| crystal | space group | system | functional | remark | result |
|---|---|---|---|---|---|
| diffusion of the Si vacancy along the Σ3 (112)[1-10] symmetric tilt grain boundary in fluorite CoSi2 | - | - | RPBE | not checked against measurements | migration energy along [1-10] 0.93 eV; migration energy along [11-1] 1.59 eV; lowest-direction migration energy relative to bulk -0.71 eV; migration barrier in the easiest direction minus the bulk's, plus the segregation energy -1.46 eV |
| gallium mononitride | - | Ti hopping between interstitial positions, path: the lowest for long-range travel within one plane, charge +2 | r2SCAN meta-GGA | a change of spin could lower the barrier; not checked against measurements | E$_m$ 1.97 eV; migration volume (positive if pressure raises the barrier) 6.7 Å3 |
| tetragonal ditungsten nitride | I4$_1$/amd | Al hopping between interstitial positions | PBEsol on r²SCAN geometries | not checked against measurements; the host's order may not be its lowest; a lower, wholly distorted structure isn't counted | E$_m$ (3D) 1.05 eV; solution energy at the highest saddle point, relative to bulk Al 7.44 eV; true interstitial energy above the ground-state configuration on a host lattice site 0.07 eV; migration barrier for purely interstitial diffusion, without occupying a host lattice site 0.98 eV |
| hexagonal molybdenum monophosphide | P-6m2 | vacancy-mediated Ru diffusion, on P's site, paired with a vacancy of P | r2SCAN meta-GGA | not checked against measurements; an upper bound; a lower path may be missing; activation energies built on it missed their lab check | migration barrier within the (001) plane 2.02 eV; upper bound on the migration barrier for three-dimensional diffusion 3.17 eV; highest saddle-point energy for solute jumps, relative to the most stable solute–vacancy pair 1.39 eV |
| Rh surface vacancy on MnP-structured RhSi(010) with mixed Rh–Si termination | - | ideal cut | RPBE | the same calculation in r2SCAN missed its lab check on pure metals' adatoms; a lower path may exist | E$_{m⊥}$, migration barrier perpendicular to the [100] direction 2.44 eV; diffusion activation energy Q = E$_f$ + E$_m$ across [100], stoichiometric crystal at 300 °C 3.18 eV |
| columbium | - | Nb-vacancy-assisted migration of Nb-site Pt, path: the lowest for long-range travel | RPBE | an unconfirmed saddle | E$_m$ 1.41 eV |
| Si vacancy on the Si-terminated (100) surface of FeB-type HfSi | - | ideal cut, lowest-energy termination | RPBE | the same calculation in r2SCAN missed its lab check on pure metals' adatoms; its lowest form is 2 × Si vacancy plus Si adatom; this ideal face wouldn't be stable in equilibrium | migration energy along [010] 1.57 eV; E$_m$ along [010] (from the lowest metastable state on the path) 1.49 eV; E$_{m⊥}$, migration barrier perpendicular to the [010] direction 1.18 eV; height of the saddle point above the unreconstructed defect for motion across [010] 1.10 eV |
| the Al vacancy on Al/Li-terminated L12 Al3Li(111) | - | top atoms shifted to the lowest form found in the cut's own cell | RPBE | the same calculation in r2SCAN missed its lab check on pure metals' adatoms; its lowest form is Al vacancy plus Li on Al's site plus Al on Li's site; a lower form of the defect may exist; this form of the face wouldn't be stable in equilibrium | migration energy along [10-1] 0.55 eV; sum of formation and migration energies for diffusion along [10-1], stoichiometric composition at 300 °C 0.85 eV; E$_m$ along [10-1] (from the lowest metastable state on the path) 0.53 eV; E$_{m⊥}$, migration barrier perpendicular to the [10-1] direction 0.64 eV; diffusion activation energy Q = E$_f$ + E$_m$ across [10-1], stoichiometric crystal at 300 °C 0.94 eV; E$_m$ across [10-1] (from the lowest metastable state on the path) 0.62 eV |
| Rh interstitial migrating along the Σ3 (111)[1-10] symmetric tilt boundary of a bicrystal of CsCl-type RhAl | - | - | r2SCAN meta-GGA | not checked against measurements; the defect's lowest form includes an antisite, and might come apart | migration energy along [1-10] 1.06 eV; migration energy along [11-2] 1.06 eV; lowest-direction migration energy relative to bulk 0.51 eV; migration barrier in the easiest direction minus the bulk's, plus the segregation energy -5.08 eV |
| single Ti adatom on the Si/Ti-terminated surface of the FeB-type TiSi(010) slab | - | ideal cut | RPBE | the same calculation in r2SCAN missed its lab check on pure metals' adatoms; its lowest form is Ti on Si's site plus Si adatom; may not be converged with the cell's size; uses lower magnetic states in which it wasn't relaxed; this ideal face wouldn't be stable in equilibrium | migration energy along [001] 1.74 eV; sum of formation and migration energies for diffusion along [001], stoichiometric composition at 300 °C 2.72 eV; E$_{TS}$ − E(unreconstructed defect) for migration along [001] 1.14 eV |
| the Ni adatom on Ni/Si-terminated δ-Ni2Si(001) | - | ideal cut, lowest-energy termination | GGA-PBEsol | the same calculation in r2SCAN missed its lab check on pure metals' adatoms; this ideal face wouldn't be stable in equilibrium | migration energy along [010] 0.62 eV; E$_{m⊥}$, migration barrier perpendicular to the [010] direction 1.23 eV |
| diffusion of the Co self-interstitial along the coincidence interface of B20 CoSi(001) with N-terminated TiN(111) | - | matched at 6:15 surface cells, rotated by 0°, TiN strained by 1.5% and -2.4% | RPBE | the same calculation in r2SCAN missed its lab check; an idealized interface; a path might leave an antisite behind; not relaxed in its magnetic state; may depend on the cell's width; the interface was relaxed in a higher electronic state | migration energy along [100] 2.07 eV; migration energy along [010] 2.07 eV; lowest-direction migration energy relative to bulk 0.85 eV; migration barrier in the easiest direction minus the bulk's, plus the segregation energy -3.48 eV |
| Os | P63/mmc | Mo migration by the vacancy mechanism, on Os's site, paired with a vacancy of Os | PBEsol on r²SCAN geometries | not checked against measurements | migration barrier within the (001) plane 3.25 eV; upper bound on the migration barrier for three-dimensional diffusion 3.41 eV; solute–vacancy binding enthalpy at 0 K (positive when the pair is bound) 0.00 eV |
| tetragonal Re$_2$Al intermetallic | I4/mmm | V_ReV_Al | RPBE | the same calculation in r2SCAN missed its lab check on diffusion in compounds; a lower path may exist | in-plane migration energy E$_m$ (⊥ c) 2.02 eV; Q⊥c (formation plus migration), stoichiometric crystal at 300 °C 6.99 eV; migration barrier along c 4.21 eV; activation enthalpy for diffusion parallel to c, ΔH$_f$ + ΔH$_m$, at stoichiometry and 300 °C 9.18 eV; migration energy along c, referenced to the lowest-energy metastable state on the migration path 4.06 eV |
| m-hafnium(IV) oxide | - | Ag hopping between interstitial positions, path: the lowest for long-range travel within one plane, charge +2 | GGA-PBEsol | not checked against measurements | E$_m$ 2.71 eV |
| Al vacancy on Al/Ti-terminated L10 TiAl(101) | - | ideal cut | GGA-PBEsol | the same calculation in r2SCAN missed its lab check on pure metals' adatoms; its lowest form is Ti vacancy plus Ti on Al's site; a lower path may exist; may include the magnetism of the slab's underside; uses lower magnetic states in which it wasn't relaxed | migration energy along [010] 1.07 eV; sum of formation and migration energies for diffusion along [010], stoichiometric composition at 300 °C 2.38 eV; E$_m$ along [010] (from the lowest metastable state on the path) 0.87 eV; E$_{m⊥}$, migration barrier perpendicular to the [010] direction 3.08 eV; diffusion activation energy Q = E$_f$ + E$_m$ across [010], stoichiometric crystal at 300 °C 4.39 eV; E$_m$ across [010] (from the lowest metastable state on the path) 2.88 eV |
| cubic nickel monoaluminide | Pm-3m | vacancy-mediated Mg diffusion, on Ni's site, paired with a vacancy of Ni | r2SCAN meta-GGA | not checked against measurements; an upper bound; activation energies built on it missed their lab check | E$_m$ (3D) 2.86 eV; highest saddle-point energy for solute jumps, relative to the most stable solute–vacancy pair 1.37 eV |
| Ni vacancy on Si-terminated fluorite NiSi2(111) | - | ideal cut, lowest-energy termination | RPBE | the same calculation in r2SCAN missed its lab check on pure metals' adatoms; a lower path may exist; a lower form of the defect may exist; this ideal face wouldn't be stable in equilibrium | activation energy for migration 1.54 eV |
| the Si vacancy on Si-terminated R-3m CaSi2(0001) | - | ideal cut, lowest-energy termination | GGA-PBEsol | the same calculation in r2SCAN missed its lab check on pure metals' adatoms; this ideal face wouldn't be stable in equilibrium | activation energy for migration 0.03 eV; activation energy for diffusion (formation + migration), stoichiometric crystal at 300 °C 1.17 eV |
| Al adatom on Al/Ti-terminated Cmmm Al2Ti(010) | - | ideal cut, lowest-energy termination, with the a axis shorter than b | GGA-PBEsol | the same calculation in r2SCAN missed its lab check on pure metals' adatoms | migration energy along [100] 0.45 eV; sum of formation and migration energies for diffusion along [100], stoichiometric composition at 300 °C 1.41 eV; E$_{m⊥}$, migration barrier perpendicular to the [100] direction 0.45 eV; diffusion activation energy Q = E$_f$ + E$_m$ across [100], stoichiometric crystal at 300 °C 1.41 eV |
| orthorhombic nickel monosilicide | Pnma | Sn hopping between interstitial positions, axes b < a < c | RPBE on r²SCAN geometries | not checked against measurements | migration energy along [010] 1.56 eV; E$_m$ (3D) 2.00 eV; solution energy at the highest saddle point, relative to bulk Sn 5.62 eV |
| cubic PtAl intermetallic | P2$_1$3 | vacant Pt site | r2SCAN meta-GGA | this method missed its lab check on diffusion in compounds | E$_m$ 2.40 eV; activation energy for diffusion (formation + migration), stoichiometric crystal at 300 °C 3.95 eV |
| hexagonal tantalum aluminum carbide Ta$_2$AlC | P6$_3$/mmc | vacancy-mediated Cu diffusion, on Al's site, paired with a vacancy of Al | optB86b-vdW on r²SCAN geometries | not checked against measurements; activation energies built on it missed their lab check | migration barrier within the (001) plane 0.66 eV; highest saddle-point energy for solute jumps, relative to the most stable solute–vacancy pair 0.56 eV |
| cubic scandium trialuminide | Pm-3m | vacancy-mediated Cr diffusion, on Al's site, paired with a vacancy of Al | PBEsol on r²SCAN geometries | not checked against measurements; activation energies built on it missed their lab check | E$_m$ (3D) 1.29 eV; highest saddle-point energy for solute jumps, relative to the most stable solute–vacancy pair 1.29 eV |